Task: estimate the SOGGA result for FePt2Cd (P4/mmm).
Answer: formation energy -0.25 eV per atom